First-principles data

DFT-r2SCAN run on Rh2Pt (No. 164), Ir_Pt, 1 out of 9 finished: lattice parameter a = 2.719 Å, unit-cell edge length c = 6.665 Å, mean dopant-site bond length (CN = 12) = 2.719 Å, lattice volume change on a per-atom basis = -0.320 %
DFT-PBEsol run on molybdenum monoboride (MoB), (100) surface slab, thickness ≈ 8 Å finished: lattice parameter a = 3.070 Å, b lattice parameter = 8.461 Å, average distance from each atom to its closest neighbor = 2.037 Å, thickness d from the bottommost to the topmost atom = 6.182 Å
DFT-r2SCAN run on Nb3Si2 (No. 127), Pb_Si, 1 out of 12 finished: lattice parameter a = 6.795 Å, unit-cell edge length c = 3.532 Å, mean dopant-site bond length (CN = 9) = 2.786 Å, lattice volume change on a per-atom basis = 2.669 %
DFT-PBEsol run on GaAl3N2As2 (Cmm2) finished: lattice parameter a = 6.978 Å, b lattice parameter = 7.188 Å, unit-cell edge length c = 5.049 Å, density = 4.308 g/cm³, average distance from each atom to its closest neighbor = 2.087 Å, average distance d_avg from As to the 5 nearest atoms = 2.583 Å
DFT-PBEsol run on Na5PuO6 (No. 12), S_O (site 1 of 2), 1 out of 18 finished: lattice parameter a = 5.895 Å, b lattice parameter = 10.04 Å, unit-cell edge length c = 5.810 Å, ⟨dNN⟩ at the dopant site = 2.491 Å, lattice volume change on a per-atom basis = 4.218 %
DFT-r2SCAN run on RbAg3Te2 (No. 2), Co_Ag (next to 7 Ag and 3 Te), 1 out of 18 finished: lattice parameter a = 4.572 Å, b lattice parameter = 9.131 Å, unit-cell edge length c = 9.271 Å, lattice volume change on a per-atom basis = -0.699 %
DFT-r2SCAN run on La2Zn3Ga4Sn (C222) finished: lattice parameter a = 6.207 Å, b lattice parameter = 6.216 Å, unit-cell edge length c = 10.68 Å
DFT-r2SCAN run on cubic perovskite BaNbO3 (Pm-3m), Na substituting for Nb, 1 in 8 finished: lattice parameter a = 4.119 Å, mean dopant-site bond length (CN = 6) = 2.219 Å, lattice volume change on a per-atom basis = 1.378 %
DFT-r2SCAN run on La4Zn3Ga (R-3m) finished: lattice parameter a = 5.311 Å, unit-cell edge length c = 26.07 Å
DFT-r2SCAN run on Mg4Rh2Ag3 (No. 164) finished: lattice parameter a = 4.455 Å, unit-cell edge length c = 8.502 Å
DFT-r2SCAN run on Sr4NiO6 (No. 167) finished: lattice parameter a = 9.573 Å, unit-cell edge length c = 11.83 Å
DFT-r2SCAN run on pyrite-type tin dioxide, Ta_Sn, 1 out of 8 finished: lattice parameter a = 5.124 Å, mean dopant-site bond length (CN = 6) = 2.018 Å, lattice volume change on a per-atom basis = 1.341 %
DFT-r2SCAN run on UReB3 (P63/mmc), Y substituting for U, 1 in 6 finished: lattice parameter a = 5.075 Å, unit-cell edge length c = 5.089 Å, mean dopant-site bond length (CN = 12) = 2.680 Å, lattice volume change on a per-atom basis = 0.386 %
DFT-r2SCAN run on ordered MoCoGe0.25Si0.75 (No. 5), Ga_Si (site 1 of 2), 1 out of 9 finished: lattice parameter a = 4.832 Å, b lattice parameter = 8.228 Å, unit-cell edge length c = 7.440 Å, mean dopant-site bond length (CN = 12) = 2.567 Å, lattice volume change on a per-atom basis = 0.569 %
DFT-r2SCAN run on PbVAsO6 (No. 149) finished: lattice parameter a = 4.968 Å, unit-cell edge length c = 5.365 Å
DFT-r2SCAN run on SrNi2Ge (P63/mmc), Pd substituting for Ni, 1 in 16 finished: lattice parameter a = 4.117 Å, unit-cell edge length c = 10.47 Å, mean dopant-site bond length (CN = 6) = 2.539 Å, lattice volume change on a per-atom basis = 1.028 %
DFT-r2SCAN run on indium monotelluride (InTe) (No. 225), Au_In, 1 out of 16 finished: lattice parameter a = 6.195 Å, mean dopant-site bond length (CN = 6) = 3.023 Å, lattice volume change on a per-atom basis = -1.553 %
DFT-r2SCAN run on LaIr2SnGe (No. 129), Al_Ge, 1 out of 8 finished: lattice parameter a = 4.419 Å, unit-cell edge length c = 10.48 Å, mean dopant-site bond length (CN = 4) = 2.532 Å, lattice volume change on a per-atom basis = -0.021 %
DFT-r2SCAN run on CoPt9Ni2 (No. 123), Zn_Ni, 1 out of 8 finished: lattice parameter a = 3.860 Å, unit-cell edge length c = 11.60 Å, mean dopant-site bond length (CN = 12) = 2.743 Å, lattice volume change on a per-atom basis = 0.307 %
DFT-PBEsol run on IrCoZn (No. 107), Fe_Co, 1 out of 9 finished: lattice parameter a = 2.668 Å, unit-cell edge length c = 10.60 Å, mean dopant-site bond length (CN = 12) = 2.583 Å, lattice volume change on a per-atom basis = 0.185 %
DFT-r2SCAN run on Zr2TaRh (No. 123) finished: lattice parameter a = 3.297 Å, unit-cell edge length c = 6.972 Å
DFT-r2SCAN run on Ti2IrRhCo2Al2 (No. 115), Nb_Ti, 1 out of 8 finished: lattice parameter a = 4.244 Å, unit-cell edge length c = 5.998 Å, mean dopant-site bond length (CN = 8) = 2.613 Å, lattice volume change on a per-atom basis = 0.964 %
r2SCAN+rVV10 run on niobium diselenide (NbSe2) (No. 194) finished: lattice parameter a = 3.478 Å, unit-cell edge length c = 25.12 Å [lab value: a = 3.44, c = 25.24 Å (4H, phase reported at Nb excess x 0.05-0.17)]
r2SCAN+D3(BJ) run on ordered PtSe1.2Te0.8 (No. 156), S_Se (site 4 of 6), 1 out of 18 finished: lattice parameter a = 3.867 Å, unit-cell edge length c = 25.57 Å, mean dopant-site bond length (CN = 3) = 2.463 Å, lattice volume change on a per-atom basis = -0.488 %